Computed values

[rev-vdW-DF2//r²SCAN+rVV10] mixed-dimer (2×4) reconstruction of clean GaP(001), neutral Al atom on Ga's site, cell cross-section 2.36 nm² parallel to the surface (remark: r2SCAN+rVV10 missed its lab check): segregation energy from the sixth atomic layer to the top atomic layer, negative if favourable = 0.57 eV, segregation energy from the sixth atomic layer to the second atomic layer (a fourfold site next to one cation) (negative if favourable) = 0.13 eV, segregation energy from the sixth atomic layer to the second atomic layer (a fourfold site next to two cations) (negative if favourable) = 0.43 eV, segregation energy from the sixth atomic layer to the second atomic layer (a threefold site next to one cation) (negative if favourable) = 0.47 eV, energy change on moving the atom from the sixth to the fourth layer = -0.03 eV
[rev-vdW-DF2//r²SCAN+rVV10] AlSb(110) clean surface, neutral Si atom on Sb's site, cell cross-section 1.61 nm² parallel to the surface (remark: r2SCAN+rVV10 missed its lab check): segregation energy from the sixth atomic layer to the top atomic layer, negative if favourable = 0.31 eV, total-energy difference E_2nd layer − E_6th layer = 0.00 eV, segregation energy from the sixth atomic layer to the third atomic layer, negative if favourable = 0.06 eV, energy change on moving the atom from the sixth to the fourth layer = -0.01 eV